[rev-vdW-DF2] FeSe (iron selenide) (No. 129), Sb_Se center, x_Sb = 12.5% (remark: doubtful): D(E) averaged from about 0.4 eV below to about 0.4 eV above EF = 0.924 states/eV per atom
[DFT-PBE] AgAlTe₂ (silver aluminum telluride) (No. 6): D(E) averaged from about 0.4 eV below to about 0.4 eV above EF = 0.453 states/eV per atom
[r²SCAN+D3(BJ)] TiMoS₂Se₂ (No. 156): D(E) averaged from about 0.4 eV below to about 0.4 eV above EF = 0.263 states/eV per atom
[SCAN] RuIr₃O₈ (No. 65), neutral Va_O center (site 2 of 3), 24-atom supercell: D(E) averaged from about 0.4 eV below to about 0.4 eV above EF = 0.467 states/eV per atom
[PBE+D3(BJ)] AgPTe₃ (No. 12): D(E) averaged from about 0.4 eV below to about 0.4 eV above EF = 0.246 states/eV per atom
[TPSS] Cr3Si (Pm-3n), As substituting for Si, 25% As: D(E) averaged from about 0.4 eV below to about 0.4 eV above EF = 0.714 states/eV per atom
[DFT-PBEsol] MnP-type palladium monosilicide (No. 62), Sb_Si center, 1 in every 16 substituted: D(E) averaged from about 0.4 eV below to about 0.4 eV above EF = 0.291 states/eV per atom
[DFT (LDA)] WTiSe₂Te₂ (No. 187), P_Se center, x_P = 25%: D(E) averaged from about 0.4 eV below to about 0.4 eV above EF = 0.664 states/eV per atom
[DFT-PBE] C15 SrPd₂, Co_Pd center, 1 in every 16 substituted: D(E) averaged from about 0.4 eV below to about 0.4 eV above EF = 0.566 states/eV per atom
[DFT (r2SCAN)] ZrSb (P213): D(E) averaged from about 0.4 eV below to about 0.4 eV above EF = 0.411 states/eV per atom
[PBE+SOC] HfZrZn₂ (No. 35): D(E) averaged from about 0.4 eV below to about 0.4 eV above EF = 0.656 states/eV per atom
[DFT-PBEsol] NbZrCN (No. 123), neutral Va_N center, 32-atom supercell: D(E) averaged from about 0.4 eV below to about 0.4 eV above EF = 0.373 states/eV per atom
[DFT-PBEsol] cubic perovskite BaMoO₃ (No. 221): D(E) averaged from about 0.4 eV below to about 0.4 eV above EF = 0.395 states/eV per atom
[PBE+rVV10L] BiTa₂Ge₂Sb (No. 99): D(E) averaged from about 0.4 eV below to about 0.4 eV above EF = 0.300 states/eV per atom
[PBE+D3(BJ)] AuCu₅Sn₆ (No. 164): D(E) averaged from about 0.4 eV below to about 0.4 eV above EF = 0.329 states/eV per atom
[PBE+D3(BJ)] AuTlGa (No. 74): D(E) averaged from about 0.4 eV below to about 0.4 eV above EF = 0.336 states/eV per atom
[DFT-PBEsol] TaTiN₂ (No. 174): D(E) averaged from about 0.4 eV below to about 0.4 eV above EF = 0.351 states/eV per atom
[DFT (LDA)] TaW₂ZrSe₆S₂ (No. 6): D(E) averaged from about 0.4 eV below to about 0.4 eV above EF = 0.516 states/eV per atom
[LAK] TaNbC (No. 156): D(E) averaged from about 0.4 eV below to about 0.4 eV above EF = 0.270 states/eV per atom
[DFT-PBEsol] YCoGa₅ (No. 123), neutral Va_Y center, 28-atom supercell: D(E) averaged from about 0.4 eV below to about 0.4 eV above EF = 0.380 states/eV per atom
[rVV10] Mg₅Au (No. 155), Cu_Au center, 1 in every 4 substituted (remark: doubtful): D(E) averaged from about 0.4 eV below to about 0.4 eV above EF = 0.347 states/eV per atom
[RPBE] Si₂CGe (No. 156), P_C center (site 1 of 2), 1 in every 8 substituted: D(E) averaged from about 0.4 eV below to about 0.4 eV above EF = 0.175 states/eV per atom
[DFT-PBEsol] MgHfB₄ (No. 47): D(E) averaged from about 0.4 eV below to about 0.4 eV above EF = 0.216 states/eV per atom
[DFT-PBEsol] Al7Mo (Pm-3), neutral C interstitial, 32-atom cell: D(E) averaged from about 0.4 eV below to about 0.4 eV above EF = 0.258 states/eV per atom
[DFT (LDA)] C54 TiGe2 (Fddd), neutral Ti vacancy, 36-atom cell: D(E) averaged from about 0.4 eV below to about 0.4 eV above EF = 0.440 states/eV per atom
[DFT (r2SCAN)] C49 hafnium disilicide, neutral Hf_Si center (next to 6 Hf and 2 Si), 30-atom supercell: D(E) averaged from about 0.4 eV below to about 0.4 eV above EF = 0.245 states/eV per atom
[DFT (LDA)] TaMoSSe3 (P3m1) (remark: doubtful): D(E) averaged from about 0.4 eV below to about 0.4 eV above EF = 0.375 states/eV per atom
[DFT-PBEsol] AgCuAu₃Sn₃ (No. 6), Cd_Au center (site 3 of 3), x_Cd = 16.7%: D(E) averaged from about 0.4 eV below to about 0.4 eV above EF = 0.406 states/eV per atom
[DFT-PBE] NbW₂Mo (No. 12): D(E) averaged from about 0.4 eV below to about 0.4 eV above EF = 0.472 states/eV per atom
[WC] MnS2 (Pa-3), Fe substituting for Mn, 25% Fe: D(E) averaged from about 0.4 eV below to about 0.4 eV above EF = 0.520 states/eV per atom, spin polarization near EF = -86.60 %, total spin magnetic moment of the cell = 3.012 μ_B, highest spin magnetic moment among all atomic sites = 1.158 μ_B
[revPBE+SOC] TaW₃CN₃ (No. 156): D(E) averaged from about 0.4 eV below to about 0.4 eV above EF = 0.292 states/eV per atom
[DFT-PBE] VReS₄ (No. 187): D(E) averaged from about 0.4 eV below to about 0.4 eV above EF = 0.732 states/eV per atom